DFT results

Crystal & System & Theory & Remark & Result \\
\hline
FSG (SiOF) with 7 at.% F (modeled as Si$_{36}$F$_8$O$_{68}$) & one H2O molecule, one cell's permeation bottleneck, transition state, inside a 10 Si/10 O ring, center 2.37 Å from the nearest original glass atom position, tightest contact 1.80 Å from H to F & r²SCAN+rVV10 & the glass is a bond-switching model & total Bader charge of the molecule 0.00 e; maximum intramolecular bond distance 0.966 Å; Δr$_{max}$ of the host atoms 0.47 Å; host strain energy 0.14 eV \\
baddeleyite-type hafnium oxide & Ru dopant on a Hf site (Ru$_\text{Hf}$), charge -1, spin 1/2, about C1 symmetry, nucleus: O with 3 Hf at 2.08 to 2.13 Å, 2.66 Å from the atom with the most spin & DD-PBE0 on HSE06 geometries & - & a$_{iso}$(¹⁷O) -25.5 MHz; ¹⁷O anisotropic HFCC A$_{aniso}$ (A∥ = A$_{iso}$ + 2A_aniso) -6.89 MHz; ¹⁷O quadrupolar coupling constant C$_Q$ 1.44 MHz; net unpaired spin inside the atomic Voronoi polyhedron 0.045 electrons \\
second transition state in the aqueous cleavage of the Si-O bond of Si(OSi(OH)3)2(OH)-OSi(OH)3 (a cluster model of SiO2) by acid hydrolysis with H3O⁺ & 3 further explicit waters, etchant at 1 mol/L, associative path; at this point: H transfer & ωB97M-V/SMD//B3LYP-D4 & - & bond order (Wiberg) of the Si–O linkage to the departing fragment 0.44; intrinsic atomic orbital (IAO) charge on the Si center 1.90 e; IAO partial charge of the leaving oxygen atom -0.92 e \\
w-ZnO:Mg with Mg at 50% of cation sites & fully relaxed Zn$_{24}$Mg$_{24}$O$_{48}$ supercell, one special quasi-random structure & DFT-PBEsol & not checked against measurements & piezoelectrically stiffened longitudinal sound velocity along the c axis 6.91 km s⁻¹ \\